Computed values

crystal, symmetry, system, method, mean outward relaxation of the nearest neighbours around the defect [angstrom], maximum host-atom displacement Δr_max [angstrom]
orthorhombic CaCoGa4, "Pmma, #51", "neutral vacant calcium site (Va_Ca), supercell size: 24 atoms", DFT (r2SCAN), -0.080, 0.110